DFT results

Q: What does PBEsol on r2SCAN+rVV10 geometries give for a P42/nmc-phase HfO<sub>2</sub>(100) slab between two Ti-terminated TiN(111) contacts held at the same potential (8 cation planes thick, clamped to the polar phase's lattice, pseudocubic indices, fourfold axis in the plane along the polar phase's long axis, rock-salt TiN strained to fit the film, abrupt single-domain model) (remark: not checked against measurements)?
A: The absolute value of the out-of-plane field E<sub>z</sub> in the film is 0.0 MV/cm.

Task: estimate the r2SCAN+rVV10 result for an orthorhombic (Pca2_1) Hf<sub>0.5</sub>Zr<sub>0.5</sub>O<sub>2</sub>(001) ferroelectric capacitor with Mo(110) electrodes at zero bias (8 cation planes thick, ordered alloy, bcc Mo strained to fit the film, abrupt single-domain model, polarization counted from cubic fluorite, with 1 O added for each outermost cation at its top interface, polarized toward the top interface) (remark: not checked against measurements).
Answer: through-thickness electric field in the film (positive along P, negative against it) -0.1 MV/cm

Task: estimate the RPBE on r2SCAN+rVV10 geometries result for a short-circuited metal-insulator-metal stack (metal: Mo(110), insulator: wurtzite Al<sub>0.67</sub>Sc<sub>0.33</sub>N(0001)) (10 cation planes thick, ordered alloy with zigzag chains of the rarer cation, bcc Mo strained to fit the film, abrupt single-domain model) (remark: not checked against measurements).
Answer: through-thickness electric field in the film (positive along P, negative against it) 1.7 MV/cm

Task: estimate the PBEsol on r2SCAN+rVV10 geometries result for tetragonal (P4mm) PbTiO<sub>3</sub>(001) sandwiched between short-circuited Pt(001) electrodes (17 cation planes thick, ending in PbO, fcc Pt strained to fit the film, abrupt single-domain model) (remark: not checked against measurements).
Answer: through-thickness electric field in the film (positive along P, negative against it) -1.1 MV/cm

Q: What does r2SCAN+rVV10 give for an orthorhombic (Pca2_1) Hf<sub>0.5</sub>Zr<sub>0.5</sub>O<sub>2</sub>(111) ferroelectric capacitor with Ru(0001) electrodes at zero bias (6 cation planes thick, ordered alloy, hcp Ru strained to fit the film, abrupt single-domain model, polarization counted from cubic fluorite, with 1/4 O added for each outermost cation at its top interface, polarized toward the top interface) (remark: not checked against measurements)?
A: The through-thickness electric field in the film (positive along P, negative against it) is 0.9 MV/cm.

Q: What does PBEsol on r2SCAN+rVV10 geometries give for a wurtzite-structured GaN(0001) thin film with ruthenium (0001) top and bottom electrodes shorted together (8 cation planes thick, hcp Ru strained to fit the film, abrupt single-domain model) (remark: not checked against measurements)?
A: The through-thickness electric field in the film (positive along P, negative against it) is 2.9 MV/cm.

Q: What does LDA on r2SCAN+rVV10 geometries give for (111)-oriented polar orthorhombic ZrO<sub>2</sub> (space group Pca2_1) between short-circuited nitrogen-terminated WN(0001) electrodes (6 cation planes thick, NiAs-type WN strained to fit the film, abrupt single-domain model, polarization counted from cubic fluorite) (remark: not checked against measurements; an electrode reconstructed)?
A: The through-thickness electric field in the film (positive along P, negative against it) is -5.3 MV/cm.

Task: estimate the r2SCAN+rVV10 result for a short-circuited metal-insulator-metal stack (metal: Al(111), insulator: wurtzite Al<sub>0.67</sub>Sc<sub>0.33</sub>N(0001)) (8 cation planes thick, ordered alloy with zigzag chains of the rarer cation, fcc Al strained to fit the film, abrupt single-domain model, with 1/3 O added for each outermost cation at its top interface, polarized away from the top interface) (remark: not checked against measurements; an electrode reconstructed).
Answer: through-thickness electric field in the film (positive along P, negative against it) -5.2 MV/cm

Q: What does r2SCAN+rVV10 give for a shorted capacitor of tetragonal (P4mm) KNbO3 (001) between Ir(001) electrodes (17 cation planes thick, ending in KO, fcc Ir strained to fit the film, abrupt single-domain model) (remark: not checked against measurements; carriers spilled into the film in r2SCAN+rVV10, so barriers and fields reflect a pinned band edge, not the interface)?
A: The through-thickness electric field in the film (positive along P, negative against it) is -1.8 MV/cm.

Task: estimate the PBEsol on r2SCAN+rVV10 geometries result for a t-phase (P42/nmc) Hf<sub>0.5</sub>Zr<sub>0.5</sub>O<sub>2</sub>(100) capacitor with shorted top and bottom W(110) electrodes (8 cation planes thick, ordered alloy, clamped to the polar phase's lattice, pseudocubic indices, fourfold axis in the plane along the polar phase's long axis, bcc W strained to fit the film, abrupt single-domain model) (remark: not checked against measurements).
Answer: absolute value of the out-of-plane field E<sub>z</sub> in the film 0.1 MV/cm

Task: estimate the TASK on r2SCAN+rVV10 geometries result for (001)-oriented polar orthorhombic HfO<sub>2</sub> (space group Pca2_1) between short-circuited nitrogen-terminated TaN(111) electrodes (8 cation planes thick, rock-salt TaN strained to fit the film, abrupt single-domain model, polarization counted from cubic fluorite) (remark: not checked against measurements; an electrode reconstructed).
Answer: through-thickness electric field in the film (positive along P, negative against it) 9.8 MV/cm

Q: What does r2SCAN+rVV10 give for a short-circuited metal-insulator-metal stack (metal: Pt(111), insulator: wurtzite Al<sub>0.67</sub>Sc<sub>0.33</sub>N(0001)) (8 cation planes thick, ordered alloy with zigzag chains of the rarer cation, fcc Pt strained to fit the film, abrupt single-domain model, with Al in place of all the outermost cations at its top interface, polarized away from the top interface) (remark: not checked against measurements)?
A: The through-thickness electric field in the film (positive along P, negative against it) is 1.3 MV/cm.

Q: What does LDA on r2SCAN+rVV10 geometries give for a shorted Hf<sub>0.5</sub>Zr<sub>0.5</sub>O<sub>2</sub> FeCAP (Pca21 phase, (001) orientation) with CoSi<sub>2</sub>(110) on both sides (8 cation planes thick, ordered alloy, fluorite-type CoSi2 strained to fit the film, abrupt single-domain model, polarization counted from cubic fluorite) (remark: not checked against measurements)?
A: The through-thickness electric field in the film (positive along P, negative against it) is 0.6 MV/cm.

Q: What does TASK on r2SCAN+rVV10 geometries give for tetragonal (P4mm) BaTiO<sub>3</sub>(001) sandwiched between short-circuited Ir(001) electrodes (16 cation planes thick, ending in TiO2 below and BaO above, fcc Ir strained to fit the film, abrupt single-domain model, polarized toward the top interface) (remark: not checked against measurements)?
A: The through-thickness electric field in the film (positive along P, negative against it) is 1.9 MV/cm.

Task: estimate the r2SCAN+rVV10 result for a short-circuited MIM structure (insulator: wurtzite GaN(0001), electrodes: WSi<sub>2</sub>(110)) (8 cation planes thick, tetragonal WSi2 strained to fit the film, abrupt single-domain model) (remark: not checked against measurements; the electrode is strained by up to 6.1%; an electrode reconstructed).
Answer: through-thickness electric field in the film (positive along P, negative against it) 5.1 MV/cm

Task: estimate the TASK on r2SCAN+rVV10 geometries result for tetragonal (P4mm) KNbO<sub>3</sub>(001) sandwiched between short-circuited Pd(001) electrodes (16 cation planes thick, ending in NbO2 below and KO above, fcc Pd strained to fit the film, abrupt single-domain model, polarized toward the top interface, reached by spontaneous reversal from the opposite polarity) (remark: not checked against measurements; carriers spilled into the film in r2SCAN+rVV10, so barriers and fields reflect a pinned band edge, not the interface).
Answer: through-thickness electric field in the film (positive along P, negative against it) 1.8 MV/cm

Q: What does self-consistent HSE06 on r2SCAN+rVV10 geometries give for a shorted capacitor of wurtzite Al0.67Sc0.33N (0001) between B-ended ZrB2(0001) electrodes (8 cation planes thick, ordered alloy with zigzag chains of the rarer cation, AlB2-type ZrB2 strained to fit the film, abrupt single-domain model) (remark: not checked against measurements; a hybrid is unreliable in the metal)?
A: The through-thickness electric field in the film (positive along P, negative against it) is 6.4 MV/cm.

Task: estimate the PBEsol on r2SCAN+rVV10 geometries result for a shorted capacitor of tetragonal (P4mm) BaTiO3 (001) between Ru-ended RuAl(001) electrodes (16 cation planes thick, ending in TiO2 below and BaO above, CsCl-type RuAl strained to fit the film, abrupt single-domain model, polarized away from the top interface) (remark: not checked against measurements; the electrode is strained by up to 5.9%; carriers spilled into the film in r2SCAN+rVV10, so barriers and fields reflect a pinned band edge, not the interface).
Answer: through-thickness electric field in the film (positive along P, negative against it) 0.1 MV/cm

Q: What does PBEsol on r2SCAN+rVV10 geometries give for a short-circuited metal-insulator-metal stack (metal: Ir(111), insulator: wurtzite AlN(0001)) (8 cation planes thick, fcc Ir strained to fit the film, abrupt single-domain model) (remark: not checked against measurements)?
A: The through-thickness electric field in the film (positive along P, negative against it) is 1.1 MV/cm.

Task: estimate the LDA on r2SCAN+rVV10 geometries result for a shorted BaTiO<sub>3</sub> FeCAP (P4mm phase, (001) orientation) with RuO<sub>2</sub>-terminated SrRuO<sub>3</sub>(001) on both sides (17 cation planes thick, ending in BaO, cubic perovskite SrRuO3 strained to fit the film, abrupt single-domain model, with Sr in place of all the outermost cations at its top interface, polarized away from the top interface) (remark: not checked against measurements; sensitive to spin; a band edge may be pinned at the Fermi level).
Answer: through-thickness electric field in the film (positive along P, negative against it) -2.3 MV/cm

Task: estimate the RPBE on r2SCAN+rVV10 geometries result for a short-circuited metal-insulator-metal stack (metal: Cu(110), insulator: wurtzite AlN(0001)) (8 cation planes thick, fcc Cu strained to fit the film, abrupt single-domain model) (remark: not checked against measurements).
Answer: through-thickness electric field in the film (positive along P, negative against it) -6.3 MV/cm

Task: estimate the LDA on r2SCAN+rVV10 geometries result for a short-circuited MIM structure (insulator: wurtzite GaN(0001), electrodes: MoSi<sub>2</sub>(110)) (8 cation planes thick, tetragonal MoSi2 strained to fit the film, single domain) (remark: not checked against measurements; the electrode is strained by up to 5.8%; an electrode reconstructed; an interface reacted).
Answer: through-thickness electric field in the film (positive along P, negative against it) 3.2 MV/cm

Q: What does PBEsol on r2SCAN+rVV10 geometries give for a wurtzite-structured Ga<sub>0.67</sub>Sc<sub>0.33</sub>N(0001) thin film with titanium (0001) top and bottom electrodes shorted together (8 cation planes thick, ordered alloy with zigzag chains of the rarer cation, hcp Ti strained to fit the film, single domain) (remark: not checked against measurements; an electrode reconstructed; an interface reacted)?
A: The through-thickness electric field in the film (positive along P, negative against it) is 2.9 MV/cm.

Q: What does PBEsol on r2SCAN+rVV10 geometries give for a shorted capacitor of wurtzite Al0.75Sc0.25N (0001) between Zr-ended ZrB2(0001) electrodes (8 cation planes thick, ordered alloy with zigzag chains of the rarer cation, AlB2-type ZrB2 strained to fit the film, abrupt single-domain model) (remark: not checked against measurements; carriers spilled into the film in r2SCAN+rVV10, so barriers and fields reflect a pinned band edge, not the interface)?
A: The through-thickness electric field in the film (positive along P, negative against it) is 10.0 MV/cm.